- monoclinic Sc2ZrPdPt2 [C2/c, monoclinic]: r²SCAN mean distance from Pt to its 9 nearest neighbours 2.890 Å, mean distance from Pd to its 9 nearest neighbours 2.847 Å